Computed values

Formula  Symmetry  Theory  Remark  Result
Ni25Ge9  P-3  r²SCAN  -  atomic volume 11.3 Å3/atom
Lu6MoSb2  P-62m  r2SCAN+rVV10  metallic, and in good metals electrons carry most of the heat  Pugh ratio (K/G) 1.64; speed of sound (longitudinal) 3.60 km/s; S-wave velocity V_S 2.09 km/s; mean sound speed 2.32 km/s; T_D 235 K; minimal lattice thermal conductivity (k_min) 0.50 W m-1 K-1
CrZnAl2  I4/mmm  r²SCAN  -  CIELAB lightness L* 80; CIELAB red-green coordinate a* -1; CIELAB b* (+ yellow, − blue) -4; chroma C* 5
SnClF3  R-3  r2SCAN+rVV10  -  m* of holes parallel to the (001) plane 10 m0; hole effective mass along c 30 m0
K2NpZr2S6  C2/m  r2SCAN+rVV10  -  formation energy from the elements -1.86 eV atom⁻¹
Li3CuO3  P42/mnm  r²SCAN  -  3d-projected electron count per Cu site in the occupied bands 9.0; normalized first moment of the occupied Cu 3d projected density of states about the VBM -2.67 eV; 2p-projected electron count per O site in the occupied bands 5.2; normalized first moment of the occupied O 2p projected density of states about the VBM -1.86 eV
EuNpO4  R-3m  r²SCAN  -  Eu atomic magnetic moment μ(Eu) 6.08 Bohr magnetons
LuFe4Ge2  P42/mnm  r²SCAN  -  N_5d(E_F) of Lu in states/(eV·Lu atom) 0.36; N_4f(E_F) of Lu in states/(eV·Lu atom) 0.003; N_3d(E_F) of Fe in states/(eV·Fe atom) 0.55; N_4s(E_F) of Ge in states/(eV·Ge atom) 0.021; N_4p(E_F) of Ge in states/(eV·Ge atom) 0.31
PrBO3  Pnma  r²SCAN  -  energy spacing of the two uppermost valence bands 0.00 eV
Ba3Sr2Cl10  R-3m  r2SCAN+rVV10 shifted to the HSE06 gap  -  E_onset (direct absorption, α = 1/μm) 7.09 eV; calculated absorption edge offset above E_g 0.39 eV; E_onset (direct absorption, α = 10/μm) 7.50 eV; direct-transition absorption coefficient α(589 nm) 0.00 per μm; ideal solar conversion efficiency of a 0.5 micron thick PV cell without phonon-assisted absorption 0.0 %
Am2PN4  Pnma  r²SCAN  -  average QTAIM atomic volume of Am 16.8 Å³; average QTAIM atomic volume of P 3.2 Å³; average QTAIM atomic volume of N 12.8 Å³
Ag3Mg(AsO4)2  P1  r²SCAN  -  formation energy from the elements -1.13 eV atom⁻¹
LaCuSb  P-6m2  r²SCAN  -  imaginary part of the dielectric constant due to interband transitions at 3 eV 14; imaginary part of the dielectric constant due to interband transitions at 5 eV 9.6
BaYMnSe4  P-1  r2SCAN+rVV10  -  average QTAIM atomic volume of Ba 27.0 Å³; average QTAIM atomic volume of Y 15.6 Å³; average QTAIM atomic volume of Mn 12.9 Å³; average QTAIM atomic volume of Se 32.6 Å³
Y2N  P-3m1  HSE06  -  highest Y on-site moment magnitude within atom-centered spheres 0.15 Bohr magnetons
Ba2MnS3F2  Pnma  r²SCAN  -  5p-projected electron count per Ba site in the occupied bands 6.0; normalized first moment of the occupied Ba 5p projected density of states about the VBM -11.92 eV; 3d-projected electron count per Mn site in the occupied bands 5.4; normalized first moment of the occupied Mn 3d projected density of states about the VBM -3.19 eV; 3p-projected electron count per S site in the occupied bands 4.9; normalized first moment of the occupied S 3p projected density of states about the VBM -2.32 eV
Rb2AgCaCl5  Cmc21  r2SCAN+rVV10  -  conduction-band density-of-states effective mass 0.49 m0; CB effective density of states at room temperature 8.5e+18 cm^-3; ΔE to next CB 0.65 eV; valence-band hole effective mass 3.6 m0; hole DOS mass m_dh 4.4 m0; effective density of states for holes at room temperature 2.4e+20 cm^-3
Cs3La2PuTe6  C2/m  r2SCAN+rVV10  -  5f-projected electron count per Pu site in the occupied bands 5.3; normalized first moment of the occupied Pu 5f projected density of states about the VBM -0.64 eV; 5s-projected electron count per Te site in the occupied bands 1.7; normalized first moment of the occupied Te 5s projected density of states about the VBM -10.13 eV; 5p-projected electron count per Te site in the occupied bands 4.8; normalized first moment of the occupied Te 5p projected density of states about the VBM -1.61 eV
TiPtGa2  Cmcm  r²SCAN  -  D(E_F) with spin-orbit interaction 0.40 per eV per atom
La3Au2Ge2  C2/m  r²SCAN  -  volume-normalized absorption cross section of a small nanosphere in water (400–700 nm) 18 μm²/μm³; volume-normalized absorption cross section of a small nanosphere in water (700–1350 nm) 6.8 μm²/μm³
Ni5RhSe8  F-43m  r²SCAN  metallic, and in good metals electrons carry most of the heat  Pugh ratio (K/G) 2.77; speed of sound (longitudinal) 4.59 km/s; S-wave velocity V_S 2.27 km/s; mean sound speed 2.54 km/s; T_D 290 K; minimal lattice thermal conductivity (k_min) 0.74 W m-1 K-1
Mg4Pt5In  P4/mmm  r²SCAN  metallic, and in good metals electrons carry most of the heat  Pugh ratio (K/G) 2.28; speed of sound (longitudinal) 4.25 km/s; S-wave velocity V_S 2.24 km/s; mean sound speed 2.50 km/s; T_D 296 K; minimal lattice thermal conductivity (k_min) 0.77 W m-1 K-1
ZrTi4N  C2/c  r²SCAN  -  single-crystal elastic constant C44 86.8 GPa; single-crystal elastic constant C55 75.6 GPa; single-crystal elastic constant C66 53.8 GPa; single-crystal elastic constant C15 -2.4 GPa; single-crystal elastic constant C25 8.3 GPa; single-crystal elastic constant C35 -16.3 GPa
C4H10N2S  P21/c  r2SCAN+rVV10  -  formation energy from the elements -0.15 eV atom⁻¹
ScPt2Si2  P4/nmm  r²SCAN  -  calculated E_gap with SO coupling 0.00 eV
Zr2Pt2In  P4/mbm  r²SCAN  -  real relative permittivity (n² − k²) at 633 nm 3.6; imaginary part of the dielectric constant at a wavelength of 633 nm 17
SrPdAs  I41md  r²SCAN  -  imaginary part of the dielectric constant due to interband transitions at 3 eV 6.6; imaginary part of the dielectric constant due to interband transitions at 5 eV 6.2
LaSc3Al8  P3m1  r²SCAN  -  atomic volume 19.2 Å3/atom
Pb3Fe2F12  P-1  r2SCAN+U  -  single-crystal elastic constant C45 1.9 GPa; single-crystal elastic constant C46 -0.9 GPa; single-crystal elastic constant C56 3.9 GPa
C4H4CuN4O6  Pmna  r2SCAN+rVV10  -  first-neighbor distance r(C–H) 1.08 Å; first-neighbor distance r(O–N) 1.23 Å; first-neighbor distance r(C–N) 1.33 Å; first-neighbor distance r(Cu–N) 1.95 Å
CsScSn2F8  P-1  r²SCAN  -  m_e* (5° from c*) 0.42 m0; electron m* at 5° relative to [110] 1.3 m0; electron m* at 9° relative to [1−10] 1.6 m0
Ba3RhBi  Pm-3m  r2SCAN+rVV10  -  DOS at E_F 0.20 per eV per atom